DFT results

According to r2SCAN meta-GGA, an O atom (bonded to 2 In and 1 Ga; 3.46 Å from the defect) at interstitial H (charge +1; as a hydroxyl; nearest metals In at 2.6 Å, In at 2.6 Å, In at 3.0 Å, Ga at 3.0 Å and Zn at 3.3 Å) in a-InGaZnO4 at a low density of 4.75 g/cm³ (remark: not checked against measurements; a learned potential made the glass; without the cell's charged background, about 0.2 eV higher per unit of positive charge; with the core hole its sign may differ) has an initial-state ΔBE(O 1s) vs. the O mean in the defect-free film of -0.03 eV and an O 1s binding energy shift in the initial-state approximation, relative to the same atom without the defect of 0.23 eV.